crystal & space group & functional & electronic DOS at the Fermi energy [per eV per atom] \\
\hline
Ta$_{3}$Co$_{4}$B$_{7}$ & Cmcm & r2SCAN & 0.35 \\
CaYAuSi$_{3}$ & Fmmm & r2SCAN & 0.38 \\
La$_{4}$Bi$_{2}$PN$_{2}$ & C2/m & r²SCAN+rVV10 & 0.26 \\
BaIn & Cmcm & r2SCAN & 0.27 \\